[r2SCAN+U+rVV10] MnF2 (Pa-3, No. 205): energy of formation = -2.94 eV/atom; vs experimental value: MnF2 (P42/mnm): formation enthalpy = -189 kcal/mol (single crystal, 298 K)
[r2SCAN] Pb2Fe(CN)6 (P-3, No. 147): density = 4.27 g/cm³, energy above competing phases = 195 meV/atom, cohesive energy = 5.48 eV/atom
[HSE06] PuHg2 (P6/mmm, No. 191): largest atomic moment = 5.51 μB, magnetisation = 0.00 T
[HSE06] KMg2AlTe4 (I-42m): calculated band gap = 2.29 eV
[HSE06] famatinite Cu3SbS4: calculated band gap = 0.42 eV; vs experimental value: band gap = 0.74 eV (famatinite, 298 K)
[r2SCAN] PbF4 (R-3): density = 5.58 g/cm³, energy above competing phases = 25 meV/atom, cohesive energy = 3.28 eV/atom; vs experimental value: PbF4 (I4/mmm): density = 6.7 g/cm³ (293 K), cohesive energy = 3.02 eV per atom (heats of formation)
[r2SCAN] TiFe4P2 (P42/mnm, No. 136): volume = 12.3 Å³/atom
[HSE06] Sr3CuAu2As3 (Cmcm, No. 63): calculated band gap = 0.00 eV
[r2SCAN] CaFe2PtO6 (C2/c, No. 15): density = 5.98 g/cm³, energy above competing phases = 35 meV/atom, cohesive energy = 5.12 eV/atom
[r2SCAN] YbUO2N (Pnma, No. 62): volume = 14.4 Å³/atom
[r2SCAN] PrYS3 (R32, No. 155): volume = 27.1 Å³/atom
[r2SCAN] Dy4MgBi5 (R-3m, No. 166): density = 9.18 g/cm³, states at Fermi level = 0.261 per eV per atom